Calculated properties

[RPBE at r2SCAN's lattice] cubic diamond (C), NV center (NC–VC), charge +1, C3v symmetry: mean distance from N to 3 C neighbours (for the defect's N) = 1.484 Å